First-principles data

compound & symmetry & system & expt. & method & remark & result \\
\hline
CV2 & No. 164 & -1.2% [11-20] uniaxial strain & - & HSE06 & - & minimum optical phonon frequency ω_min at the Γ point (imaginary modes negative) 210.3 cm⁻¹ \\
HfZrIr2As2 & P-4m2 & - & - & GGA-PBEsol & - & frequency of the highest optical mode at Γ in the computed cell 246.1 cm⁻¹; mixing enthalpy with respect to F-43m ZrIrAs and F-43m HfIrAs -0.316 meV per atom \\
Ba2Sr3Pd & Immm & - & - & MS0 & - & electronic density of states near the Fermi level (within about 0.2 eV) 0.913 states/eV per atom \\
ZnCuPdSr & No. 160 & - & - & GGA-PBEsol & - & ρλ perpendicular to the c-axis 10.47 10⁻¹⁶ Ω m²; Voigt-Reuss-Hill Poisson ratio ν_VRH 0.304; longitudinal acoustic velocity (polycrystalline average) 3.778 km/s; transverse sound velocity vt of the polycrystalline aggregate 2.006 km/s; Debye temperature derived from elastic moduli 242.5 K \\
ZnRuLa & No. 187 & - & - & HSE06 & doubtful & ⟨vF⟩ 4.848 10⁵ m/s \\
Ti2Si & No. 140 & - & - & PET-OMat-S (machine-learned potential) & - & formation enthalpy -0.69 eV/atom \\
Mg2Hg4SeS5 & Cm & - & - & PET-OMAD-S (machine-learned potential) & - & formation enthalpy -0.58 eV/atom \\
InB3N2As2 & P3m1 & - & - & r2SCAN-L & - & calculated band gap 0.00 eV \\
ordered Ca3Al1.5Ga0.5As4 & No. 1 & - & - & GGA-PBEsol & - & average electron effective mass 0.46 m_0 \\
InRuZr2 & No. 123 & lattice parameters set to Zr2FeIn values & - & GGA-PBEsol & - & electronic density of states near the Fermi level (within about 0.2 eV) 0.795 states/eV per atom \\
Hf2Ti2CN & Pm & - & - & WC & - & electronic density of states near the Fermi level (within about 0.2 eV) 0.561 states/eV per atom \\
stannite ZnAg2GeS4 & - & - & band gap 2.5 eV (tetragonal) & LDA & - & calculated band gap 0.41 eV \\
TiHf2SSe5 & No. 8 & at 6 GPa & - & optB88-vdW & - & electronic density of states near the Fermi level (within about 0.2 eV) 0.161 states/eV per atom \\
PtCuPSe2 & Cmc21 & - & - & AM05 & - & electronic density of states near the Fermi level (within about 0.2 eV) 0.143 states/eV per atom \\
HfTi5N6 & P4/mmm & - & - & r²SCAN & - & phonon resistivity ρph perpendicular to c at room temperature 20.36 μΩ·cm; 300 K lattice-scattering resistivity along c 77.99 μΩ·cm; electron-phonon mass enhancement parameter λ 0.740; electronic mean free path at room temperature 3.230 nm \\
Sn4ZnS2Se3 & Imm2 & on the lattice of Cd4ZnS2Se3 & - & GGA-PBEsol & without LO-TO splitting & highest-frequency Γ mode without LO–TO splitting 308 cm⁻¹ \\
Ag2YLiP2 & No. 164 & - & - & MACE-MPA-0 (machine-learned potential) & - & elastic tensor component C44 35.77 GPa; Voigt-Reuss-Hill Poisson ratio ν_VRH 0.316; longitudinal acoustic velocity (polycrystalline average) 4.834 km/s; transverse sound velocity vt of the polycrystalline aggregate 2.509 km/s; Debye temperature derived from elastic moduli 320.5 K \\
Sn2CaS3 & No. 139 & +1.5% [100] uniaxial strain & - & HSE06 & - & strain-induced change in total energy 1.331 meV per atom; uniaxial stress (+ tensile, − compressive) 1.169 GPa \\
NiB (nickel monoboride) & No. 12 & - & - & r²SCAN & - & electronic density of states near the Fermi level (within about 0.4 eV) 0.290 states/eV per atom; frequency of the highest optical mode at Γ in the computed cell 771.7 cm⁻¹ \\
Zn2As2O7 & C2/m & - & - & HSE06 & - & calculated band gap 4.21 eV \\
GaNi2Co & No. 123 & lattice parameters set to PtNi2Ga values & - & HSE06 & - & magnetization M 0.70 μB per atom \\
ordered TiPtNiIn0.5Al0.5 & No. 115 & +1% [001] uniaxial strain & - & GGA-PBEsol & - & electronic density of states near the Fermi level (within about 0.2 eV) 0.816 states/eV per atom; strain-induced change in total energy 0.252 meV per atom; uniaxial stress (+ tensile, − compressive) 0.487 GPa \\
CdSnZn2Te4 & C2/m & - & - & r2SCAN+SOC & - & electronic density of states near the Fermi level (within about 0.2 eV) 0.148 states/eV per atom \\
VTaZnO6 & No. 1 & ε_biax = +3% in the (001) plane & - & HSE12 & - & calculated minimum direct energy gap 4.560 eV \\